First-principles data

PET-OMat-S (machine-learned potential) gives tetragonal Sr2AgAuBi2 intermetallic (P-4m2, #115) (uniaxial [100] strain of +1%) a ΔE vs. the undeformed cell of 0.515 meV/atom and a stress along the uniaxial loading direction (positive for tension) of 0.484 GPa.
MVS gives CoNi2Zn (P4mm) a DOS within ~0.2 eV of E_F of 0.863 states/eV per atom, an average band velocity magnitude at E_F of 2.773 10⁵ m/s, a spin polarization around the Fermi energy of -67.60 % and a maximum atom-resolved spin moment of 1.764 μB.
DFT-PBEsol predicts that hexagonal Pd3Co intermetallic (P6_3/mmc, #194) (ε_biax = -0.75% in the (0001) plane) has a lattice parameter a of 5.342 Å, a cell parameter along the c axis of 4.408 Å, a mass per unit volume of 11.53 g/cm³, an average distance from each atom to its closest neighbor of 2.639 Å, a shortest center-to-vertex distance in the Pd coordination polyhedron of 2.628 Å and a d_max from Pd to its first coordination shell of 2.714 Å.
PET-OMat-S (machine-learned potential) predicts that monoclinic barium tin sulfide Ba5SnS6 (C2/m, #12) has a K_0 of 41 GPa.
DFT (LDA) gives tetragonal Tl2NaSbO4 (I-4, #82) (remark: doubtful: it includes the strain energy of another functional's geometry) an enthalpy of formation of -1.27 eV per atom.
DFT-PBEsol predicts that orthorhombic tungsten cobalt nickel silicide WCoNi2Si5 (Imm2, #44) has a DOS within ~0.2 eV of E_F of 0.545 states/eV per atom.
LDA (VWN) predicts that δ-AuSn (P6_3/mmc, #194) (ε_biax = +2% in the (0001) plane) has a calculated bandgap of 0.00 eV. Measurements on unstrained AuSn (B8_1, P63/mmc) find a band gap of 0 eV (a metal, no gap).
DFT (r2SCAN) predicts that tetragonal Mg4Pt3Zn intermetallic (P4/mmm, #123) has an enthalpy of formation of -0.74 eV per atom.